compound  system  functional  remark  result
Al(CH3)2Br adsorbed on the Mo(321) surface  -  optB88-vdW//rev-vdW-DF2  the same calculation in rev-vdW-DF2 missed its lab check; some starts fell apart, so it may be short-lived  ΔE_ads (negative for stable adsorption) -2.79 eV; formation energy referenced to solid Al and gas-phase HBr, CH4 and H2 -2.85 eV
NH3 on F-precovered Ir(111) (7.8 F/nm²)  surface cell area 1.03 nm²  optB88-vdW//rev-vdW-DF2  the same calculation in rev-vdW-DF2 missed its lab check on clean surfaces  ΔE_ads (negative for stable adsorption) -2.73 eV; adsorption energy penalty vs. the clean surface (positive = weaker binding) -1.46 eV